First-principles data

1. BaZrSnO5 (R-3m): r2SCAN crystal binding energy relative to isolated atoms 6.05 eV per atom